Computed values

r²SCAN run on TaNbAsP [Pc], V substituting for Ta (site 1 of 2), 1 in 8 finished: substitution energy = 0.48 eV
r²SCAN run on half-Heusler ScRhTe, Ru(Rh) center, 1 in 8 finished: substitution energy = 1.34 eV
HSE06 run on rhombohedral BaBiO3 [R-3], Au substituting for Bi (site 2 of 2), 1 in 6 finished: substitution energy = 3.73 eV
MACE-MPA-0 (machine-learned potential) run on Fe15Co [Pm-3m], neutral V(Fe) center (site 1 of 4), 32-atom cell, Co-rich finished: defect formation energy = 2.15 eV
MACE-MPA-0 (machine-learned potential) run on Ni7GaP2 [I4/mmm] finished: energy of formation = -0.45 eV/atom
PBEsol run on MnCo3Ga4 [P4/mmm] finished: net moment = 0.30 μB/atom
r²SCAN run on Zr4InGe [P4/mcc], neutral In(Zr) center, 24-atom cell, from the pure elements finished: defect formation energy = 0.90 eV
rVV10 run on Pd2SeS3 [Pc], sheet, 2 layers finished: cleavage energy = 0.54 J/m2
PET-OMat-S (machine-learned potential) run on La2Ni2Ga(100) surface [P4/mbm], 3.6 Å film finished: surface energy = 0.90 J/m2
r²SCAN run on Sn2GeSe3 [P3m1], neutral V(Ge) center, 24-atom cell, from the pure elements (remark: doubtful: it includes the strain energy of another functional's geometry) finished: defect formation energy = -0.27 eV
HSE06 run on chalcopyrite AgAlSe2 [I-42d], Zn(Ag) center, 1 in 10 (remark: doubtful: it includes the strain energy of another functional's geometry) finished: substitution energy = 1.11 eV
r²SCAN run on Al5BN3As3 [P3m1], neutral V(N) center (site 1 of 3), 48-atom cell finished: mean outward shift of the defect site's first shell of neighbours = -0.103 Å, largest shift of a host atom = 0.608 Å
r²SCAN run on MnCo5(101) surface [P4/mmm], 4.7 Å film (remark: doubtful: it includes the strain energy of another functional's geometry) finished: surface energy = 2.05 J/m2
r2SCAN+D3(BJ) run on NbWS3Se [P3m1], Sb(S) center (site 2 of 6), 1 in 24 (remark: doubtful: the cells may differ in a second way, such as a distortion that only some of them made, so their differences needn't come from the stated change) finished: density of states within about 0.4 eV of the Fermi level = 0.438 states/eV per atom
HSE06 run on HfTi2GeO8(010) surface [Immm], 9.7 Å film finished: surface energy = 1.08 J/m2
v2-sregTM run on V3Mo3Sb2 [R32] finished: density of states within about 0.2 eV of the Fermi level = 0.657 states/eV per atom